{"compound": "Ti5Si3", "space_group": "P63/mcm", "system": "Cd on Ti's site, the lowest of the inequivalent sites", "method": "DFT (r2SCAN)", "magnetic moment on the Cd atom [μ_B]": 0, "relaxation volume [Å³]": 3.7, "shortest Cd-Si interatomic distance [Å]": 2.62, "shortest Cd-Ti interatomic distance [Å]": 3.04}
{"compound": "amorphous oxide of In and Ga in the atomic ratio 1:5", "system": "O atom (bonded to 3 Ga; 3.96 Å from the defect) at interstitial H (charge -1; as a hydroxyl; nearest metals Ga at 2.3 Å, Ga at 2.5 Å, Ga at 2.6 Å, Ga at 2.7 Å and Ga at 2.7 Å)", "method": "DFT (r2SCAN)", "remark": "such values missed their lab check; a learned potential made the glass; metals trap two of the electrons, and in HSE06 such forms are almost never as stable as charge +1; includes a lasting rearrangement of the glass", "¹⁷O quadrupolar coupling constant C_Q [MHz]": 2.86, "EFG asymmetry parameter η": 0.62}
{"compound": "4H-SiC", "system": "pair made of an O substitutional on C and C on the Si site, 4H polytype, charge +1, spin 1/2, on the hexagonal site of C and the quasi-cubic site of Si, about Cs symmetry, nucleus: Si with 4 C at 1.88 to 1.93 Å, 3.04 Å from the atom with the most spin, mean of 2 alike", "method": "hybrid DFT (HSE06)", "remark": "the isotropic part lacks core polarization", "isotropic hyperfine interaction with the ²⁹Si nucleus [MHz]": -23.9, "anisotropic HF interaction constant b for ²⁹Si (defined by A∥ = a + 2b) [MHz]": -2.04}
{"compound": "an extra Rh atom in amorphous SiO2 of ordinary density, built by bond switching", "system": "charge 0, mean over cells", "method": "DFT (r2SCAN)", "remark": "the glass is a bond-switching model", "Bader charge on the rhodium (Rh) atom before migration [e]": 0.02, "net spin moment at the initial site of the migration path [μ_B]": 1, "dNN(Rh) in the initial state of migration [Å]": 1.99, "strain energy of the glass in the initial state of migration [eV]": 3.19}
{"compound": "Ru2Al3", "space_group": "I4/mmm, #139", "system": "Nb substitutional on Ru", "method": "PBEsol on r2SCAN geometries", "remark": "not checked against measurements", "solution energy of Nb relative to bulk Nb and bulk Ru [eV]": 1.66}
{"compound": "Aurivillius-phase SrBi2Ta2O9", "space_group": "Cmc21", "system": "Gd on Sr's site", "method": "DFT (r2SCAN)", "Bader charge on Gd for defect charge state q = +1 [e]": 2.24}
{"compound": "the reaction MoO2I* → MoO2* + I* on Mo/Si-terminated tetragonal MoSi2(110)", "method": "rev-vdW-DF2", "remark": "the saddle has no imaginary mode on a rigid slab", "stretched Mo-I bond length in the TS geometry (bond breaking) [Å]": 5.87, "Q_ads^TS (Bader, net) [e]": -1.39, "ΔE_ZPE‡ for the forward reaction [eV]": 0.00}
{"compound": "the reaction SiH3N(CH3)2* → N(CH3)2* + SiH3* on Ru/Si-terminated CsCl-type RuSi(110) precovered with 12.3 O per nm²", "system": "0.97 nm² cell", "method": "harmonic transition-state theory on rev-vdW-DF2", "remark": "this method missed its lab check on clean surfaces' barriers; the surface itself rearranges; counts from the reactant's rearranged layer; the top may be too high, as its layer is in a higher form than the reactant's; the search may have missed a lower arrangement of the layer; may include a further rebuilding of the surface; may be too fast, as any rise to the separated fragments isn't counted", "log10 of the reactive sticking probability at 300 °C, assuming no blocking by the layer": -20.6}
{"compound": "bare AlN (10-10) substrate", "system": "F atom (bonded to C, and to Al of the surface) of intact adsorbed octafluorocyclobutane, areal coverage of 1.08 per square nanometer", "method": "r2SCAN on r2SCAN+rVV10 geometries", "F Bader charge (ground state) [e]": -0.72}
{"compound": "amorphous oxide of Ga and Zn in the atomic ratio 5:1", "system": "Ga atom (neighbours O at 1.81, 1.82 and 1.84 Å; H at 1.59 Å; nearest metal Ga at 3.04 Å; 1.59 Å from the defect) at an O vacancy holding two H (charge 0; as two H on metals; the missing O was bonded to 3 Ga; nearest metals Ga at 1.7 Å, Ga at 1.9 Å, Ga at 2.0 Å, Ga at 3.2 Å and Zn at 3.2 Å)", "method": "LAK ΔSCF on r2SCAN geometries", "remark": "not checked against measurements; a learned potential made the glass; includes a lasting rearrangement of the glass", "core-electron binding energy shift ΔCEBE of Ga 2p from the Ga mean in the defect-free film [eV]": 0.14}
{"compound": "O vacancy with added 2 F near the interface of SiO2 on the polar faces of 4H-SiC", "system": "0.7 Å inside the amorphous SiO2 layer from interface 2, which it forms with the C face ((000-1)) of 4H-SiC", "method": "hybrid DFT (HSE06)", "remark": "one site in one model", "net spin magnetic moment in charge state 0 [μ_B]": 0.00}
{"compound": "Si", "system": "pair made of a Mn interstitial and a substitutional Ga atom, charge 0, spin 2, about Cs symmetry, nucleus: Ga with 4 Si at 2.34 to 2.47 Å and 1 Mn at 2.49 Å, part of the defect, 2.49 Å from the atom with the most spin", "method": "DD-PBE0 on HSE06 geometries", "remark": "the isotropic part lacks core polarization", "isotropic hyperfine parameter a(⁶⁹Ga) [MHz]": -18.0, "dipolar hyperfine coupling T(⁶⁹Ga) (A∥ = A_iso + 2T) [MHz]": -3.42}